First-principles data

With DFT-PBEsol, we obtain for orthorhombic germanium oxide (Fddd) (remark: doubtful) a mean distance to the nearest neighbour of 1.748 Å, a lattice constant b of 10.27 Å and a mean distance from the Ge site to its 4 nearest neighbours of 1.753 Å.
With GFN1-xTB (tight binding), we obtain for Ga3AlN4 (P-43m) (+1% uniaxial strain along [111]) an energy relative to the unstrained cell of 0.657 meV/atom and a uniaxial stress, positive in tension of 1.659 GPa.
Calculations on rhombohedral C4Si (R-3m) with DFT-PBEsol yield a calculated band gap of 0.67 eV.
Calculations on TiVO4 (Cmmm) (-0.8% biaxial strain in the (100) plane) with DFT-PBEsol yield a longest distance from O to its first shell of neighbours of 1.974 Å and a strain normal to the (100) plane of 0.291 %.
Calculations on orthorhombic ZnMn2PrP3 (Cmcm) with DFT-PBE yield a lattice constant a of 4.021 Å, a lattice constant b of 6.932 Å and a lattice constant c of 19.86 Å.
Calculations on orthorhombic NiTiSi4 (Amm2) (at 4 GPa) with DFT (LDA) yield a density of states within about 0.2 eV of the Fermi level of 0.560 states/eV per atom.
With DFT-r2SCAN, we obtain for Ti3Nb2Cu5 (P3m1) (at 10 GPa) a volume of 13.8 Å³ per atom.
With PW91, we obtain for AuCu3Sn4 (C2/m) (remark: without LO-TO splitting) a top optical phonon of 221 cm⁻¹.